Computed values

| Formula | Space group | System | Method | Remark | Result |
|---|---|---|---|---|---|
| cubic Co (cobalt) | Fm3̄m | close-packed A-step edge (square microfacet) on the (111) face, no reconstruction, monolayer-high, from the (557) vicinal surface with 12.0 Å wide terraces | LDA on rescaled PBEsol geometries | such dipoles came out smaller than the few measured ones | step dipole moment per repeat unit (positive when it reduces the work function) 0.204 D |
| amorphous Ga-Zn oxide (Ga:Zn = 1:1) | - | O atom (bonded to 1 Ga and 2 Zn; 3.52 Å from the defect) at an O vacancy (charge 0; the missing O was bonded to 1 Ga and 3 Zn; nearest metals Zn at 1.6 Å, Ga at 1.6 Å, Zn at 1.8 Å, Ga at 3.0 Å and Zn at 3.0 Å) | LAK on r2SCAN geometries | such values missed their lab check; a learned potential made the glass | nuclear quadrupole coupling constant C_Q of ¹⁷O 4.41 MHz |
| amorphous In-Ga-Zn oxide (In:Ga:Zn = 1:4:1) | - | O atom (bonded to 2 Ga and 1 Zn at 1.82 to 2.00 Å), defect-free, quenched sample 5 | LAK on r2SCAN geometries | such values missed their lab check; a learned potential made the glass | nuclear quadrupole coupling constant C_Q of ¹⁷O 5.46 MHz |
| monoclinic GaAl₇N₈ | Cm | Re replacing Al, atomically ordered alloy, substitution at the 4b Wyckoff site, 4 neighbouring N atoms, average site–N distance 1.89 Å | G0W0@r2SCAN + r2SCAN relaxation energies | spin-orbit coupling matters here, and is left out; less sure for a partly filled d or f shell; the host's gap may be too narrow; not converged with the cell's size; not checked against measurements | trap level Et − Ev (1+/0) 3.56 eV |